DFT results

Q: What does DFT (r2SCAN) give for the (10-11) surface plane of Ca2RaAs2 (P-3m1) (11.2 Å film)?
A: The ionization energy is 3.26 eV.